Within rVV10, α-CF4 (at 3 gigapascals) (remark: doubtful) is found to have an orientationally averaged effective hole mass (harmonic average) of 5.941 mₑ. C6H16I2N2Pd (C2/c) (at 4 GPa) was studied in r2SCAN+rVV10 (remark: doubtful), where its orientationally averaged effective hole mass (harmonic average) equals 1.570 mₑ. MgBe3Se4 (P-43m, cubic) (ε_biax = +3% in the (001) plane) was studied in DFT-r2SCAN, where its orientationally averaged effective hole mass (harmonic average) equals 0.473 mₑ, its energy relative to the unstrained structure equals 10.96 meV/atom and its average in-plane stress (σxx + σyy)/2 (tensile > 0) equals 2.944 GPa. Within rev-vdW-DF2, PbAg2C2O6 (P-3, trigonal) (at the lattice parameters of CaAg2C2O6) is found to have an orientationally averaged effective hole mass (harmonic average) of 3.264 mₑ. SbNO (I212121) (-4.5% uniaxial strain along [001], other dimensions held) was studied in HLE17, where its orientationally averaged effective hole mass (harmonic average) equals 4.068 mₑ. Within r2SCAN+D3(BJ)-ATM, ordered YAgSe0.75S0.25Te (Pm, monoclinic) (applied [001]–[010] shear of +3.6%) is found to have an orientationally averaged effective hole mass (harmonic average) of 0.650 mₑ, an energy relative to the unstrained structure of 2.291 meV/atom and a shear stress of 0.747 GPa. Within mTASK, RbCrTeO6 (P312, trigonal) (at 5 gigapascals) (remark: doubtful) is found to have an orientationally averaged effective hole mass (harmonic average) of 2.803 mₑ. Within vdW-DF, Pb7S3Se3Te (R3m, rhombohedral) (remark: doubtful) is found to have an orientationally averaged effective hole mass (harmonic average) of 0.159 mₑ. Within r2SCAN+D3(BJ)-ATM, C10H6Cl2N2S2 (P-1) (remark: doubtful) is found to have an orientationally averaged effective hole mass (harmonic average) of 6.192 mₑ. C13H6S12 (P-1, triclinic) was studied in WC, where its orientationally averaged effective hole mass (harmonic average) equals 1.336 mₑ. C10H6Tl2F4N4 (C2/m, monoclinic) (at 4 gigapascals) was studied in rVV10 (remark: doubtful), where its orientationally averaged effective hole mass (harmonic average) equals 2.119 mₑ. BaB2GeO6 (R-3, rhombohedral) was studied in SCAN+rVV10 (remark: doubtful), where its orientationally averaged effective hole mass (harmonic average) equals 2.178 mₑ. Sr3Bi2O8 (R-3m, rhombohedral) was studied in DFT-PBEsol (remark: doubtful), where its orientationally averaged effective hole mass (harmonic average) equals 0.972 mₑ. Rb6GaBAs4 (C2) (on the lattice of Cs6GaBAs4) was studied in vdW-DF-C09, where its orientationally averaged effective hole mass (harmonic average) equals 1.944 mₑ. Within DFT-PBEsol, CaHfSiGeO7 (P1) (remark: doubtful) is found to have an orientationally averaged effective hole mass (harmonic average) of 3.119 mₑ. LaScAl2O6 (P4/mmm, tetragonal) was studied in mBJ, where its orientationally averaged effective hole mass (harmonic average) equals 0.887 mₑ.